At the DFT (LDA) level, Sr$_{5}$Ti$_{4}$O$_{13}$ (Ruddlesden–Popper) with 2 Al-for-Ti substitution(s) and 1 O vacancy per 2 f.u. (lowest arrangement found, stress-free, space group C2, the ideal Ruddlesden-Popper cell's axes a ≤ b) (remark: not checked against measurements; includes local shifts around the defects) shows an average a-axis polar displacement of titanium atoms of 0.000 Å, a mean Ti polar displacement along the b axis of 0.000 Å, an average polar displacement of Ti along c of 0.033 Å and a polarization P from ionic displacements and formal charges of 2.9 μC/cm2.
According to DFT-PBEsol, Sr/Zr co-doped BaTiO$_{3}$ perovskite (1 Sr replacing Ba and 1 Zr replacing Ti per 8 f.u.) (one quasi-random cell, stress-free, space group R3m, pseudocubic axes a ≤ b ≤ c) (remark: not checked against measurements; includes local shifts around the defects) has an average a-axis polar displacement of titanium atoms of 0.103 Å, a mean Ti polar displacement along the b axis of 0.103 Å and an average polar displacement of Ti along c of 0.103 Å.
At the DFT (LDA) level, a SrTiO$_{3}$–CaTiO$_{3}$ perovskite superlattice with (110) orientation (3 and 1 cation planes in turn, stress-free, space group Pnc2, pseudocubic axes a ≤ b) (remark: not checked against measurements; omits the quantum motion that keeps real SrTiO3 non-polar) shows an average a-axis polar displacement of titanium atoms of 0.000 Å, a mean Ti polar displacement along the b axis of 0.000 Å and an average polar displacement of Ti along c of 0.081 Å.